[rev-vdW-DF2//r²SCAN+rVV10] SiH2/α-cristobalite SiO2(101), surface groups: 2.4 OSiMe3 nm⁻² + 2.4 OH nm⁻², coverage 0.61 per nm², reacted: SiCH5 (with CH3 from the surface, on Si) (remark: not checked against measurements; one of several forms of this termination; other products may be lower): E_ads for reactive adsorption from the gas phase (negative if exothermic) = -2.46 eV
[r²SCAN+rVV10] SnCl4 on Si(100)(2×1) with a single OH and a single H on each dimer, the OH groups aligned on one side of the row, coverage 0.85 per nm², reacted: split into SnCl3 (on Si) and Cl (on Si), 1 Sn-Cl bond opened (remark: not checked against measurements; other products may be lower): E_ads for reactive adsorption from the gas phase (negative if exothermic) = -1.48 eV